{"compound": "hexagonal Hf2S (dihafnium sulfide)", "space_group": "P63/mmc, #194", "system": "+1.5% (0001) biaxial strain", "method": "r²SCAN", "lowest optical phonon frequency at Γ (imaginary shown as negative) [1/cm]": 79.13}
{"compound": "tetragonal ordered Zn0.5Cd0.5S", "space_group": "P-4m2, #115", "method": "r²SCAN", "300 K lattice thermal conductivity (LTC) transverse to the c axis [W m-1 K-1]": 14.92, "κ_ph ∥ c at room temperature [W m-1 K-1]": 13.24, "average lattice thermal conductivity of the isotopically pure crystal at room temperature [W m-1 K-1]": 15.35}
{"compound": "cubic Ti3Cu", "space_group": "Fm-3m, #225", "system": "in the Ti3Ir lattice", "method": "GGA-PBEsol", "density of states N(E) averaged over approximately E_F ± 0.2 eV [states/eV per atom]": 1.574, "average Fermi velocity [10⁵ m/s]": 1.961, "spin polarisation of the electronic states near the Fermi level [%]": -9.00, "maximum spin magnetic moment on a single atom [μB]": 0.572}
{"compound": "tetragonal MgTaPt2", "space_group": "P4/mmm, #123", "method": "LDA", "E_f [eV per atom]": -0.8}